First-principles data

Compound  Symmetry  System  Theory  Remark  Work function Φ [eV]
SrMg2Au(110) surface  Cmcm, #63  thickness t = 8.2 Å  PBEsol  -  3.53
Co5Al(10-10) surface  P-62m, #189  thickness t = 3.7 Å  HSE06  doubtful: the cells may be in different spin or electronic states, so their differences needn't come from the stated change  3.98
Y5RuCu4(101) surface  P4/mmm, #123  thickness t = 10.0 Å  PBEsol  -  3.46
PtTa2S2Se4  -  P_Se center (3-fold site) in a sheet, 12.5% P-doped  PBEsol  doubtful  5.36
TiNbWAl  P4mm  (110) surface, 11.5 Å film  LDA  -  4.85
TiWCu(100) surface  P4/nmm, #129  thickness t = 4.7 Å  r2SCAN  -  3.83
CaZrIr2(110) surface  P4/mmm, #123  thickness t = 6.8 Å  v2-sregTM  -  3.86
La3Co3Sb(0001) surface  P63/m, #176  thickness t = 4.2 Å  PBEsol  -  2.76
Rb2Pd3S4(010) surface  Fddd, #70  thickness t = 10.7 Å  r2SCAN+rVV10  -  4.25
YScAu2Ga2(11-20) surface  P-3m1, #164  thickness t = 6.6 Å  HSE06  -  4.35
Hf2Sn(100) surface  I4/mcm, #140  thickness t = 13.6 Å  r2SCAN  -  3.40
Sr2Pt4Si3  I-4m2  (100) surface, 4.1 Å film  r2SCAN+D3(BJ)-ATM  -  3.70
Ba2PdAu6Si(11-20) surface  R-3m, #166  thickness t = 9.9 Å  BEEF-vdW  -  4.22
Ni5GeAs2(001) surface  Immm, #71  thickness t = 16.8 Å  HISS  -  5.35
TaPd2Zn  -  thin (110)-oriented layer, t ≈ 8 Å, outermost Pd atoms replaced with Co  PBEsol  -  4.55
Hf3NbCN2  Imm2  (100) surface, 11.1 Å film  r2SCAN  -  3.08
HfAs  Cmcm  (001) surface, 10.9 Å film  r2SCAN  -  3.09
Y2Al(001) surface  Pnma, #62  thickness t = 9.4 Å  mBEEF  -  3.54
PdCuSn(001) surface  I4/mmm, #139  thickness t = 6.8 Å  PBEsol  -  4.54
RuPt2(001) surface  I4/mmm, #139  thickness t = 5.8 Å  HISS  -  5.40
D0a TiCu3(100) surface  -  thickness t = 6.4 Å  PBEsol  -  4.60
TiTaNbRu3(110) surface  P4mm, #99  thickness t = 4.3 Å  HSE06  -  4.44
YPtSn(10-10) surface  P-62m, #189  thickness t = 12.9 Å  r2SCAN  -  3.28
BaMgAuZn(11-20) surface  R3m, #160  thickness t = 9.4 Å  LDA  -  3.27